DFT results

LuCuTe2 (P3m1, #156); vdW-DF-cx; magnetic moment per atom: 0.00 μB/atom
Mn3PbN (Pm-3m, #221); r2SCAN meta-GGA; magnetic moment per atom: 0.76 μB/atom
Na2RuTaO6 (P21/c, #14); r2SCAN+rVV10; magnetic moment per atom: 0.00 μB/atom
antiperovskite Sr3PbO (Pm-3m, #221); r2SCAN meta-GGA; magnetic moment per atom: 0.00 μB/atom
KBa2TaO5 (P4/nmm, #129); r2SCAN meta-GGA; magnetic moment per atom: 0.00 μB/atom
Zr2Rh3Si (R-3m); r2SCAN meta-GGA; magnetic moment per atom: 0.00 μB/atom
Li3GaP2 (Cmce); r2SCANh; magnetic moment per atom: 0.00 μB/atom
RbLaSe2 (R-3m, #166); r2SCAN+rVV10; magnetic moment per atom: 0.00 μB/atom
TlIn2AlF6 (I4/mmm); r2SCAN meta-GGA; magnetic moment per atom: 0.00 μB/atom
V2SIBr (P2/m); r2SCAN+rVV10; magnetic moment per atom: 0.00 μB/atom
PtPb2 (I4/mmm, #139); DFT (PBE); magnetic moment per atom: 0.00 μB/atom
Al3O3(PO4) (R3m, #160); DFT (PBE); magnetic moment per atom: 0.00 μB/atom
GdZnAl (P63mc); r2SCAN meta-GGA; magnetic moment per atom: 0.00 μB/atom
La3Tm3AuBi2 (P-62m, #189); r2SCAN meta-GGA (remark: 4f moments left out; the magnetic order is undecided); magnetic moment per atom: 0.00 μB/atom
GeWO3 (C2/m, #12); r2SCAN+rVV10; magnetic moment per atom: 0.00 μB/atom
ZrRuAs (P-62m); r2SCAN+rVV10; magnetic moment per atom: 0.00 μB/atom